First-principles data

trigonal Au3Cu2 in No. 164, +2.4% [11-20] uniaxial strain; r2SCAN meta-GGA; a-axis lattice constant 4.209 angstrom; c-axis lattice parameter 5.237 angstrom; density ρ 14.53 g/cm3; average nearest-neighbor distance ⟨d_NN⟩ 2.591 angstrom; shortest Au nearest-neighbour distance 2.590 angstrom; longest center-to-vertex distance in the Au coordination polyhedron 3.131 angstrom
tetragonal CuAgTlAlS4 in No. 82; HSE06 hybrid DFT; a-axis lattice constant 5.680 angstrom; c-axis lattice parameter 10.82 angstrom; density ρ 5.054 g/cm3; average nearest-neighbor distance ⟨d_NN⟩ 2.345 angstrom
trigonal Pt3Pd2Cu in No. 164, at 9 GPa; r2SCAN meta-GGA; a-axis lattice constant 2.713 angstrom; c-axis lattice parameter 13.29 angstrom; density ρ 16.89 g/cm3; average nearest-neighbor distance ⟨d_NN⟩ 2.655 angstrom; shortest Pd nearest-neighbour distance 2.713 angstrom; longest center-to-vertex distance in the Pd coordination polyhedron 2.779 angstrom
rhombohedral Cs3MoO3H3 in No. 146; HSE06 hybrid DFT; a-axis lattice constant 6.652 angstrom; c-axis lattice parameter 16.24 angstrom; density ρ 4.370 g/cm3; average nearest-neighbor distance ⟨d_NN⟩ 2.167 angstrom; shortest Cs nearest-neighbour distance 2.916 angstrom; longest center-to-vertex distance in the Cs coordination polyhedron 3.212 angstrom